Computed values

formula & system & functional & remark & result \\
\hline
β-Si$_3$N$_4$(0001) with surface group densities of 6.0 nm⁻² (OH) and 6.0 nm⁻² (NH) & reaction O-H* + HfCp2Me2 → O-Hf(C5H5)2Me* + CH4 (HfCp2Me2 = bis(cyclopentadienyl)dimethylhafnium), 1.50 nm² supercell & r2SCAN+rVV10 & the slab has a lower form & H–C separation at the saddle point for the bond that forms 1.33 Å; Hf–O separation at the saddle point for the bond that forms 3.31 Å; O–H separation at the saddle point for the bond that breaks 1.29 Å; Hf–C separation at the saddle point for the bond that breaks 2.38 Å; minimum possible magnitude of the transition state's imaginary frequency 983 1/cm; ZPE correction to E$_{TS}$ (reference: separated reactants) -0.04 eV \\
CuAu-I GaAlAs$_2$ & antimony incorporated on the gallium sublattice, atomically ordered alloy & DD-RSH-CAM & - & full width at half maximum of the emission band at 300 K for electron capture at charge +2 0.27 eV \\
SiCl$_2$-adsorbed hydroxylated m-HfO$_2$ ($\bar{1}$11) surface, 2.3 bridging and 2.3 terminal OH groups/nm² & non-dissociative adsorption, θ = 0.76 nm⁻² & r2SCAN+rVV10 & at best metastable, as a reacted form is lower in r2SCAN+rVV10 & net Bader charge of the adsorbate 0.08 e; adsorption-induced change in vacuum level, ΔE$_{vac}$ 0.73 eV \\
amorphous multicomponent oxide with In, Ga and Zn cations in a mole ratio of 2:1:3 & O atom (neighbours Ga at 1.87 Å (which has 4 O), Zn at 2.13 Å (4 O), In at 2.20 Å (5 O), In at 2.26 Å (4 O); 2.77 Å from the defect) at an O vacancy (charge +1; the missing O was bonded to 2 In and 1 Zn; nearest metals In at 2.1 Å, In at 2.3 Å, Zn at 2.3 Å, In at 3.0 Å and In at 3.2 Å) & HSE06 on r2SCAN geometries & a learned potential made the glass; this form is never the stable one in HSE06 & s-orbital spin population in the atom's PAW sphere 0.007 electrons; p component of the local spin magnetization in the PAW sphere 0.051 electrons \\
SiH$_2$Cl$_2$-adsorbed hydroxylated bixbyite In$_2$O$_3$ (111) surface, 3.4 bridging OH groups/nm² & non-dissociative adsorption, θ = 0.56 nm⁻² & r2SCAN+rVV10 & not checked against measurements; a bond of the surface opens & adsorption energy (negative if bound) -1.71 eV \\
gas-phase dissociative electron attachment e⁻ + PhEt → CH2Ph⁻ + CH3 & parent molecule: ethylbenzene & PBE0-D3(BJ)//ωB97X-D3(BJ) & not checked against measurements & reaction threshold energy from thermochemistry at 0 K 2.38 eV \\
Al atom dissolved interstitially in amorphous Si$_2$N$_2$O & average of the lowest-energy sites of the cells & r2SCAN+rVV10 on r2SCAN geometries & not checked against measurements; a learned potential made the glass; charge or spin leaves the guest in some cells; the guest binds to a flaw of the glass in some cells & (+/0) CTL above the VBM 2.02 eV \\
HfO$_2$ on InP(001) with In termination & Hf atom (bonded to 5 O at 1.96 to 2.11 Å; 2.0 Å into the amorphous HfO2 from the interface) in a stack & DFT-HSE06 & one small model of the interface & ground-state intrinsic atomic orbital charge q$_{IAO}$ of Hf 1.58 e \\